| compound | space group | system | functional | remark | result |
|---|---|---|---|---|---|
| wurtzite GaN | P63mc | Be on Ga's site next to Mn on Ga's site, charge -1, spin 2, about Cs symmetry, nucleus: Mn with 4 N at 1.92 to 2.04 Å, part of the defect and with the most spin | HSE06 | - | spin-up minus spin-down electron count in the atom's Voronoi cell 3.852 electrons; PAW-sphere s spin population of the atom 0.026 electrons; Np↑ − Np↓ in the atom's PAW sphere 0.044 electrons; integrated d spin density inside the atomic PAW sphere 3.689 electrons |
| amorphous In-Ga-Zn oxide (In:Ga:Zn = 10:1:1) | - | O atom (bonded to 2 In and 1 Ga; 3.88 Å from the defect) at interstitial H (charge +1; as a hydroxyl; nearest metals In at 2.5 Å, In at 2.6 Å, In at 2.6 Å, In at 2.7 Å and In at 3.2 Å) | r2SCAN | such values missed their lab check; a learned potential made the glass | ¹⁷O C_Q 4.11 MHz; EFG asymmetry parameter η 0.57 |
| hydroxylated monoclinic HfO2(001) surface (7.6 bridging OH/nm²) | - | Cl atom (in AlCl2; bonded to Al, and to Hf of the surface; accepting an H bond from O) of reacted AlCl3 (split into AlCl2 (on Hf and O) and Cl (on Hf)), θ = 0.95 nm⁻² | r2SCAN on r2SCAN+rVV10 geometries | other products may be lower | initial-state Bader charge of Cl (no core hole) -0.77 e; Q_Bader of Cl (final state, incl. core-hole charge) -0.01 e; adsorbate Bader electron gain in the core-hole state (overstates charge transfer) 0.19 |
| zirconium disilicide | Cmcm | chemical (antisite) disorder, degree of long-range order η = 0.76, 1 for perfect order, 0 for a random alloy, no lattice vibrations, isotropic average | LDA + Kubo-Greenwood on PBEsol geometries | not checked against measurements; the lattice partly rebuilt itself on relaxing | ρ0 196 uOhm cm |
| Al1 Os1 | Pm-3m | freestanding 0.85-nm-thick (110)-oriented thin film, number of atomic layers: 4, T: 300 K, transport axis: [1-10] | r2SCAN | not checked against measurements | ballistic conductance per width G/W at -0.2 eV relative to the Fermi level 11.0 G₀/nm; ballistic conductance per width G/W at -0.1 eV relative to the Fermi level 11.1 G₀/nm; ballistic conductance per width G/W at +0.1 eV relative to the Fermi level 10.6 G₀/nm; ballistic conductance per width G/W at +0.2 eV relative to the Fermi level 9.89 G₀/nm |
| O interstitial near the amorphous HfO2/amorphous SiO2 interface | - | site in a-HfO2 at 6.0 Å from interface no. 1, bound to 2 O in the +2 state and to 3 Hf in the -2 state | HSE06 | one site in one model; a metastable level; includes a wider rearrangement of the stack; the defect moves or rebonds away from this site; not converged with the cell's size; its depth differs with its charge; this method missed its lab check | thermodynamic transition level (-1/-2), energy below the conduction band minimum of amorphous HfO2 4.37 eV; Fermi level above the amorphous SiO2 VBM at which charge states -1 and -2 have equal formation energy 1.91 eV; thermodynamic transition level (-1/-2), energy below the conduction band minimum of amorphous SiO2 5.56 eV |
| *Si3H8 decomposition to *SiH3SiH2 + *SiH3 over the Si-terminated (10-12) facet of TaSi2 already covered by 15.7 F adatoms per nm² | - | 1.53 nm² of surface per periodic cell | RPBE//rev-vdW-DF2 | the surface itself rearranges; the layer rearranges into a lower form than its reference; an adsorbed state may be short-lived; the layer has a lower arrangement that the search missed; counts from the reactant's rearranged layer; the search may have missed a lower arrangement of the layer; may include a further rebuilding of the surface; no saddle, and the path may rise further | maximum of the proposed path's energy profile (separately adsorbed products set to zero) 2.61 eV |
| WO3 (amorphous) | - | reaction W-O + H2O → W-OH + H-O of one molecule with one W-O bond, product state for one 1.76 Å W–O bond chosen for a low-energy transition state, attacked W bonded to 5 O, leaving O bonded to 2 W with a bond angle of 126° | r2SCAN+rVV10 | a learned potential made the glass; other bonds change too; its cells are open ones, with large voids | d(W–O) between the attacked and leaving atoms 2.28 Å; r(W_attacked–O_molecule) 1.88 Å; internuclear distance r from the transferred H to the O of the attacking molecule 2.31 Å; internuclear distance r from the migrating H to the leaving-group O 0.97 Å |